| Crystal | Space group | System | Theory | Remark | Theoretical band-gap energy [eV] | observed |
|---|---|---|---|---|---|---|
| ZrHf3O8 | I-42m, tetragonal | biaxial ε∥ = +1%, (001) plane | PBE | - | 4.24 | - |
| Sn | Pm-3m, cubic | R-3m starting geometry | PBEsol | - | 0.00 | Sn (α, Fd-3m): band gap = 0.0 eV (300 K) |
| AlIn3PSb3 | R3m | on the lattice of AlIn3AsSb3 | PBEsol | doubtful: the gap is so narrow that the bands may be crossed or inverted | 0.12 | - |
| NaKSe | P4/nmm, tetragonal | - | PBEsol0 | - | 3.61 | - |